tetragonal Nb6VPt(100) (I4/mmm), 4.6 Å thick film by r²SCAN => mean distance to the nearest neighbour 2.605 Å, distance between the film's outermost nuclei 2.180 Å, shortest distance between two atoms 2.487 Å
L12 MnPt3 (Pm-3m), Ga substituting for Pt, 1 in 24 by PBEsol => density of states within about 0.4 eV of the Fermi level 0.754 states/eV per atom, spin polarisation near the Fermi level 40.91 %, net spin moment of the cell 33.69 μB, largest spin moment on one atom 3.791 μB
HfZrSSe3 (P-3m1), neutral S-on-Se antisite (site 3 of 3), 48-atom cell, from the pure elements by optB88-vdW (remark: doubtful: it includes the strain energy of another functional's geometry) => formation energy -0.6 eV
rhombohedral Ti2V2C3N(11-20) (R-3m), 4.4 Å thick film by r²SCAN => mean distance to the nearest neighbour 2.026 Å, distance between the film's outermost nuclei 3.073 Å, shortest distance between two atoms 1.940 Å
trigonal HfMoSi (P31m), substitutional Ta impurity at the Mo site, substituted fraction x = 1/9 by r²SCAN => density of states within about 0.4 eV of the Fermi level 0.791 states/eV per atom
tetragonal TaCo2Ni (P4/mmm) by PBEsol+DMFT => largest lasting moment of a d shell in the paramagnet 0.263 μB, largest instantaneous moment of a d shell 1.432 μB
NaScTi2O6 (R3) by PBEsol => calculated band gap 3.2 eV
Sr2Na4Se3S (Cm) by PBEsol => volume 26 Å³ per atom
Ga8P6AsSb (Amm2), neutral P vacancy (site 3 of 3), 32-atom cell by r²SCAN => calculated widest gap near the Fermi level 0.351 eV, calculated gap between filled and empty levels 0.000 eV
Pd5Zn4Al (P4/mmm), (110) surface, 6.6 Å film by BEEF-vdW => work function 4.9 eV
monoclinic Na2MnGeO4 (Pc), substitutional Fe impurity at the Mn site, substituted fraction x = 1/4 by PBEsol => net spin moment of the cell 19.07 μB, largest spin moment on one atom 4.024 μB
cubic FeCoGaSi(110) (F-43m), 5.9 Å thick film by PET-OMat-S (machine-learned potential) => surface energy 1.3 J/m²
MgSn5Te6 (C2/m), Au substituting for Sn (site 2 of 3), 1 in 15 by HSE06 => calculated widest gap near the Fermi level 0.237 eV, calculated gap between filled and empty levels 0.000 eV
orthorhombic AuAg2InSn (Fmm2) by PBEsol => calculated band gap 0.0 eV
cubic Sr4SbTe3 (Pm-3m), neutral vacant Sr site (next to 6 Te), 32-site supercell by r²SCAN => density of states within about 0.4 eV of the Fermi level 0.878 states/eV per atom
Gd2O3, (11-20) film, about 7 Å thick, with Sc for the outermost Gd by PBEsol => magnetic moment 1.4 μB per atom